Calculated properties

crystal  space group  functional  net spin moment [μB/atom]
CsRu(AsO4)2  #12  r2SCAN meta-GGA  0.00
vanadium antimonide (VSb2)  #140  DFT-LDA  0.00